Relaxed structures from a DFT study of the reaction HCHO* → HCO* + H* on Mo(110) precovered with 4.5 N(CH3)2 per nm²

They can include metastable forms and reference structures, such as a clean host or a free molecule. Learned potentials proposed many of the starting structures, and made any amorphous part.

A slab (C10H30Mo64N5), relaxed in rev-vdW-DF2 with the first 32 atoms held:
109
Lattice="10.9074 0 0 -3.6358 10.2836 0 0 0 25" pbc="T T F"
Mo 0 0 6
Mo 2.727 0 6
Mo 5.454 0 6
Mo 8.181 0 6
Mo -0.909 2.571 6
Mo 1.818 2.571 6
Mo 4.545 2.571 6
Mo 7.272 2.571 6
Mo -1.818 5.142 6
Mo 0.909 5.142 6
Mo 3.636 5.142 6
Mo 6.363 5.142 6
Mo -2.727 7.713 6
Mo 0 7.713 6
Mo 2.727 7.713 6
Mo 5.454 7.713 6
Mo 0.909 1.285 8.226
Mo 3.636 1.285 8.226
Mo 6.363 1.285 8.226
Mo 9.089 1.285 8.226
Mo 0 3.856 8.226
Mo 2.727 3.856 8.226
Mo 5.454 3.856 8.226
Mo 8.181 3.856 8.226
Mo -0.909 6.427 8.226
Mo 1.818 6.427 8.226
Mo 4.545 6.427 8.226
Mo 7.272 6.427 8.226
Mo -1.818 8.998 8.226
Mo 0.909 8.998 8.226
Mo 3.636 8.998 8.226
Mo 6.363 8.998 8.226
Mo -0.915 2.589 10.447
Mo 1.809 2.576 10.448
Mo 8.161 7.723 10.441
Mo -3.621 10.275 10.437
Mo 4.566 10.274 10.446
Mo 4.521 2.586 10.467
Mo 7.245 2.598 10.481
Mo -1.802 5.133 10.453
Mo 0.922 5.13 10.455
Mo 3.664 5.111 10.482
Mo 6.382 5.125 10.456
Mo -0.016 7.73 10.478
Mo 2.692 7.749 10.482
Mo 5.419 7.742 10.47
Mo 1.854 10.246 10.491
Mo -0.883 10.255 10.472
Mo 0.914 1.309 12.535
Mo 3.662 1.274 12.533
Mo 6.363 1.264 12.54
Mo 9.081 1.304 12.529
Mo -0.891 6.392 12.536
Mo 4.537 6.445 12.531
Mo 7.242 6.433 12.52
Mo 0.02 3.852 12.61
Mo 1.834 6.414 12.552
Mo 8.197 3.814 12.682
Mo 2.723 3.906 12.702
Mo -1.869 9.018 12.655
Mo 6.379 8.968 12.671
Mo 5.473 3.859 12.895
Mo 0.832 9.011 12.931
Mo 3.645 9.011 12.935
N 3.931 3.712 14.506
N 7.05 4.055 14.506
N -0.868 8.819 14.538
N 5.308 9.271 14.525
H 8.969 1.171 14.619
H 7.155 6.22 14.64
N 2.222 8.839 14.604
H 3.939 1.572 14.695
H -0.562 6.68 14.719
H 1.981 6.705 14.8
H 2.147 0.52 14.985
H 4.025 5.762 14.982
H 5.842 0.613 15.075
H 7.051 2.017 15.053
H 5.315 7.25 15.147
C 9.194 0.256 15.217
C 3.769 2.493 15.295
C 7.248 5.294 15.254
C -1 7.552 15.265
C 2.207 7.61 15.403
H 10.247 0.334 15.543
C 7.21 2.998 15.511
C 3.826 4.803 15.477
H -2.059 7.351 15.49
C 5.546 8.242 15.547
C -1.346 9.839 15.488
C 2.202 9.927 15.586
H 2.756 2.445 15.736
H 8.253 5.303 15.715
H 8.231 3.017 15.944
H 2.812 4.848 15.923
H 3.169 7.439 15.907
H 6.605 8.245 15.877
H -2.324 9.535 15.909
H 8.548 0.369 16.111
H 4.509 2.436 16.118
H 6.497 5.416 16.059
H -0.461 7.575 16.233
H 1.434 7.668 16.188
H 1.297 9.877 16.217
H 6.491 3.133 16.344
H 4.551 4.664 16.304
H 3.075 9.867 16.261
H -0.652 9.97 16.343
H 4.927 8.43 16.448
